DFT results

Crystal, Case, Theory, Remark, C_Q(⁶⁷Zn) [MHz]
low-density amorphous InGaZnO4 (4.75 g/cm³), "Zn atom (bonded to 4 O; 3.51 Å from the defect) at interstitial H (charge -1; as H on metal; nearest metals Ga at 1.6 Å, Ga at 3.3 Å, Zn at 3.5 Å, Zn at 3.5 Å and Ga at 3.6 Å)", LAK on r2SCAN geometries, such values missed their lab check; a learned potential made the glass; usually not the lowest form at this charge; includes a lasting rearrangement of the glass, 18.3